formula  case  method  remark  number of severed backbonds in the slab cell
a rearranged form of bare C54-TiSi2(001), after adsorbing 0.6 O per nm²  1.57 nm² cell  r2SCAN+rVV10  a rebuilt layer, which a real surface needn't reach  1
Ge(100)(2×1)-Cl (one Cl atop each dimer atom) with 6.3 F per nm² substituted for Cl  1.28 nm^2 surface supercell  r2SCAN+rVV10  -  0
initially clean monoclinic ZrO₂(1̄11) with 3.0 HCl per nm² adsorbed  1.33 nm^2 surface supercell  r2SCAN+rVV10  a rebuilt layer, which a real surface needn't reach  2